Formula; Space group; Method; Remark; Energy relative to the P21/c phase [meV per atom]
AuS; P6_3/mmc; N12-SX; doubtful: it includes the strain energy of another functional's geometry; 519.7
SmS2; Pbcm; r²SCAN+D3(BJ); doubtful: it includes the strain energy of another functional's geometry; 155.2
Cl; C2/m; SevenNet-l3i5 (machine-learned potential); doubtful: it includes the strain energy of another functional's geometry; 7.50
HfCs2O3; Cmce; DFT-HSE06; doubtful: it includes the strain energy of another functional's geometry; -18.86
SnSe2; Pa-3; r²SCAN+rVV10; doubtful: it includes the strain energy of another functional's geometry; 150.1